1. Sm2Co15Ga2 (R-3m, No. 166), (10-10) slab: r2SCAN surface energy per unit area 2.0 J/m²
2. ZrTa2C (Cmmm), (100) surface: r²SCAN+rVV10 surface energy per unit area 2.6 J/m²
3. CaMg8Hg3S12 (P1, No. 1), (0 0 1) slab: r2SCAN surface energy per unit area 0.5 J/m²
4. Ta2Ge (I4/mcm, No. 140), (1 0 1) slab: r2SCAN surface energy per unit area 2.2 J/m²
5. Cu3SbS3 (P212121), (021) surface: r2SCAN surface energy per unit area 0.3 J/m²
6. YMgCu10 (R3m, No. 160), (01-18) slab: r2SCAN surface energy per unit area 1.5 J/m²
7. Y7GaCr8Te8O48 (P-1, No. 2), (1 1 -1) slab: r²SCAN+U (remark: may be polar) surface energy per unit area 1.3 J/m²
8. La3ZnSi3 (Imm2, No. 44), (0 0 1) slab: r2SCAN surface energy per unit area 0.6 J/m²
9. Cu16Hg7RhSi8Te24S8 (Cm, No. 8), (1 1 -1) slab: r²SCAN+rVV10 surface energy per unit area 0.5 J/m²
10. CuZn2GaS4 (I-42m), (001) surface: r²SCAN+rVV10 surface energy per unit area 0.9 J/m²
11. low-temperature tetragonal La2CoO4, (1 1 1) slab: r2SCAN surface energy per unit area 1.0 J/m²
12. ErZnAsO (P4/nmm), (102) surface: r2SCAN surface energy per unit area 0.8 J/m²